Calculated properties

According to rev-vdW-DF2, an ordered monolayer of the thiol C6H6S (R-SH → RS* + H*, R = phenyl, H* on a surface anion) on bare rutile SnO2(110) (4.66 molecules per nm², 2 per cell) (remark: this kind of calculation missed its lab check; sensitive to the slab's thickness) has a SAM thickness (uncoated surface's top atom to molecules' top atom, H atoms excluded) of 4.9 Å.
According to rev-vdW-DF2, an ordered monolayer of the thiol C11H24OS (R-SH → RS* + ½ H2, R = 11-hydroxyundecyl) on bare Pt(111) (4.28 molecules per nm², 2 per cell) (remark: this kind of calculation missed its lab check) has a SAM thickness (uncoated surface's top atom to molecules' top atom, H atoms excluded) of 13.3 Å.